First-principles data

Task: estimate the SevenNet-0 (machine-learned potential) result for TaWMo2N2 (space group P21/m).
Answer: bulk modulus B$_{0}$ 264 GPa

Task: estimate the MACE-MPA-0 (machine-learned potential) result for Sr$_{2}$HfTiO$_{6}$ (space group Amm2).
Answer: bulk modulus B$_{0}$ 134 GPa

Q: What does MACE-MPA-0 (machine-learned potential) give for HfNbC$_{2}$ (space group Fd-3m)?
A: The bulk modulus B$_{0}$ is 305 GPa.

Task: estimate the PET-OMAD-S (machine-learned potential) result for Ga$_{3}$B$_{2}$P$_{5}$ (space group R3m).
Answer: bulk modulus B$_{0}$ 102 GPa

Task: estimate the PET-OMat-S (machine-learned potential) result for SnSi (space group P2$_{1}$).
Answer: bulk modulus B$_{0}$ 40 GPa

Task: estimate the MACE-MPA-0 (machine-learned potential) result for PbGeSSe (space group Pmc2$_{1}$).
Answer: bulk modulus B$_{0}$ 27 GPa

Q: What does r2SCAN+D3(BJ)-ATM give for SnSiO4 (space group Cmmm)?
A: The bulk modulus B$_{0}$ is 263 GPa.

Task: estimate the MACE-MPA-0 (machine-learned potential) result for vacancy-ordered double perovskite Cs2PbCl6 (space group Fm-3m).
Answer: bulk modulus B$_{0}$ 9 GPa